First-principles data

[harmonic transition-state theory on optB88-vdW//rev-vdW-DF2] hydrogen abstraction from HCOOH* by hfac* yielding HCOO* and Hhfac* on the (100) face of iridium, Hhfac: hexafluoroacetylacetone (enol), hfac: hexafluoroacetylacetonate (remark: the same calculation in rev-vdW-DF2 missed its lab check on barriers): log10 of the forward rate constant in s⁻¹ (200 °C, per site at unit coverages) = 11.6, log10 of the forward rate constant in s⁻¹ (300 °C, per site at unit coverages) = 11.7, log10 of the forward rate constant in s⁻¹ (400 °C, per site at unit coverages) = 11.7, log10 of the backward rate constant in s⁻¹ (300 °C, per site at unit coverages) = 7.3
[harmonic transition-state theory on r2SCAN+rVV10//rev-vdW-DF2] the reaction NH3* → NH2* + H* on Mo(321) precovered with 1.8 acac per nm², 1.67 nm² cell, acac: acetylacetonate (remark: the same calculation in rev-vdW-DF2 missed its lab check on clean surfaces' barriers; the layer has a lower arrangement that the search missed): log10 of the forward rate constant in s⁻¹ (200 °C) = 7.2, log10 of the forward rate constant in s⁻¹ (300 °C) = 8.0, log10 of the forward rate constant in s⁻¹ (400 °C) = 8.6, log10 of the backward rate constant in s⁻¹ (300 °C, per site at unit coverages) = -6.7
[harmonic transition-state theory on RPBE//rev-vdW-DF2] reaction Ru(MeCp)2* → Ru(cyclo[C(CH2)CHCHCHCH])(MeCp)* + H* on Ru(0001) precovered with 1.3 (MeCp) per nm², 1.59 nm² cell (remark: may be too fast, as any rise to the separated fragments isn't counted; the reactant is unbound in this method, so this means little): log10 of the forward rate constant in s⁻¹ (200 °C) = 6.1, log10 of the forward rate constant in s⁻¹ (300 °C) = 7.4, log10 of the forward rate constant in s⁻¹ (400 °C) = 8.3
[harmonic transition-state theory on optB88-vdW//rev-vdW-DF2] the reaction Al(Me-amd)(C2H5)2* → Al(Me-amd)(C2H5)* + C2H5* on Al/Ru-terminated RuAl(110), Me-amd: N,N'-dimethylacetamidinate (remark: the same calculation in rev-vdW-DF2 missed its lab check on barriers): log10 of the forward rate constant in s⁻¹ (200 °C) = 8.2, log10 of the forward rate constant in s⁻¹ (300 °C) = 9.0, log10 of the forward rate constant in s⁻¹ (400 °C) = 9.6, log10 of the backward rate constant in s⁻¹ (300 °C, per site at unit coverages) = 4.4, log10 of the reaction probability per collision from the gas (300 °C) = 0.0